First-principles data

Compound  Symmetry  Functional  Volume dependence of the magnetic moment, ∂ln m/∂ln V  Bulk modulus B [GPa]
La3Al2Si2  Immm  DFT-r2SCAN  0.24  67.5